Computed values

H/Si(001)-(2×1), H-covered everywhere but the reaction site, reaction GaCl3(g) → GaCl2* + Cl* (dissociative adsorption; GaCl2 goes to the Ge atom and Cl to the Si atom) at the two atoms of one dimer (bare Si and bare Ge), 2.36 nm² cell / RPBE//r²SCAN+rVV10 (remark: not checked against measurements) / overall reaction energy, from the separated reactants to the product -1.70 eV
pristine Ru(0001), reaction Et2S → C2H5S* + C2H5* (Et2S = diethyl sulfide), 1.01 nm² cell / RPBE//r²SCAN+rVV10 (remark: not checked against measurements) / reaction energy to the adsorbed products, relative to the separated reactants -1.14 eV
the reaction WOCl4* + Al* → WOCl3* + AlCl* on W(110) / r²SCAN+rVV10//rev-vdW-DF2 (remark: this method puts whole depositions too far uphill) / ΔEr (each adsorbed species calculated separately) -1.08 eV
reaction Ti(CH3CH(CH3)O)N* + H* → TiN* + CH3CH(CH3)OH* on N/Ti-terminated TiN(100) / r²SCAN+rVV10//rev-vdW-DF2 (remark: this method puts whole depositions too far uphill) / ΔEr (each adsorbed species calculated separately) 1.77 eV
decomposition of surface-bound OBO to surface-bound BO and oxygen adatom on Ir(211) / RPBE//rev-vdW-DF2 (remark: not checked against measurements) / ΔEr (each adsorbed species calculated separately) 0.46 eV
clean TiSi2(001) with the C54 structure, reaction RuCpEt(CO)2 → C9H9O2Ru* + H* (by C-H scission; RuCpEt(CO)2 = dicarbonyl(cyclopentadienyl)(ethyl)ruthenium), 1.57 nm² cell / r²SCAN+rVV10 (remark: not checked against measurements; the product is barely a minimum; the slab has a lower form) / reaction energy to the adsorbed products, relative to the separated reactants -1.97 eV
amorphous SiO2 with 4.1 OH per nm², reaction C5H13O3Si* + H* → C5H14O3Si at a full inhibitor layer of trimethoxy(propyl)silane (bound by Si(nPr)(OMe)3 + H* → SiC5H13O2* + CH4O; 2.8 per nm²), 1.45 nm² cell / r²SCAN+rVV10 (remark: this method missed its lab check on layers' densities and losses; one patch of a glass that a learned potential made; the slab has a lower form) / reaction energy excluding product desorption 2.75 eV / overall reaction energy to the desorbed, non-interacting products 3.75 eV / energy cost of desorbing the volatile by-product 1.00 eV
decomposition of surface-bound RhO2 to surface-bound RhO and oxygen adatom on Rh(111) / optB88-vdW//rev-vdW-DF2 (remark: this method puts whole depositions too far uphill) / ΔEr (each adsorbed species calculated separately) 0.12 eV
amorphous HfO2 with 6.7 OH per nm², reaction [C4H9S]* + HfCp(NMe2)3 → NMe2* + [C4H9S]Hf(C5H5)(NMe2)2 (HfCp(NMe2)3 = (cyclopentadienyl)tris(dimethylamido)hafnium) at a full inhibitor layer of butanethiol (bound by BuSH + OH* → C4H9S* + H2O; 3.3 per nm²), 1.19 nm² cell / r²SCAN+rVV10 (remark: not checked against measurements; one patch of a glass that a learned potential made) / reaction energy to the adsorbed products, relative to the separated reactants -0.39 eV / ΔE, separated reactants → separated products 0.04 eV
the reaction Mo(NH2)Cl* → Mo(NH)Cl* + H* on Mo/N-terminated β-Mo2N(001) / r²SCAN+rVV10//rev-vdW-DF2 (remark: this method puts whole depositions too far uphill; the program warned about an electronic state) / ΔEr (each adsorbed species calculated separately) -0.07 eV
Al(CH3)2Cl2* + Ti(CH3)Cl2* → Ti(CH3)2Cl2* + Al(CH3)Cl2* step on the (110) surface of Al3Ti with Al termination / optB88-vdW//rev-vdW-DF2 (remark: this method puts whole depositions too far uphill) / ΔEr (each adsorbed species calculated separately) -0.51 eV
the reaction N2H4* → NH2NH* + H* on Mo(321) / r²SCAN+rVV10//rev-vdW-DF2 (remark: not checked against measurements) / ΔEr (each adsorbed species calculated separately) -1.24 eV
cleavage of CHCC* into CH* and C2* on IrSi(011) terminated by Si (axis convention b < a < c) / rev-vdW-DF2 (remark: not checked against measurements) / ΔEr (each adsorbed species calculated separately) 0.92 eV
reaction SiH2I2* → SiH2I* + I* on Si-terminated ZrSi2(021) (axes c < a < b) / RPBE//rev-vdW-DF2 (remark: not checked against measurements) / ΔEr (each adsorbed species calculated separately) -1.76 eV
the reaction NH* → H* + N* on Si-terminated hexagonal MoSi2(10-11) / r²SCAN+rVV10//rev-vdW-DF2 (remark: not checked against measurements) / ΔEr (each adsorbed species calculated separately) 0.58 eV
H-terminated Si(001)-(2×1) under −3.0% in-plane strain, reaction H(g) + H* → H2(g) (abstraction by a radical) at a surface Si atom, 2.22 nm² cell / RPBE//r²SCAN+rVV10 (remark: not checked against measurements) / energy of reaction between isolated reactants and isolated products -1.20 eV / pre-desorption reaction energy, from separated reactants to adsorbed products -1.16 eV / energy needed to release the adsorbed product into the gas phase -0.04 eV